Calculated properties

## the second transition state in the aqueous cleavage of the Si-H bond of SiH-H on an edge of a ten-atom cage cut from silicon and capped with H, as on a (100) face (a cluster model of silicon) by water (helped by NH3), 3 further explicit waters, etchant at 1 mol/L, associative path; at this point: Si-H breaks and H transfer
ωB97M-V/SMD//B3LYP-D4 results
Wiberg bond index of the Si–H bond to the leaving group: 0.27
intrinsic atomic orbital (IAO) charge on the Si center: 0.63 e
leaving H atom charge (IAO): -0.28 e